We ran DFT-HSE06 on a C dopant on an Al site in zinc blende AlAs (F$\bar{4}$3m) (neutral charge state with 1 unpaired electron) (remark: from a small supercell, whose images affect the defect strongly) and found that its carbon–arsenic distance for the 4 closest arsenic neighbors is 2.15 Å and its longitudinal force constant Φ$_L$(C–As) for the 4 As atoms nearest to C is 3.0 eV/Å².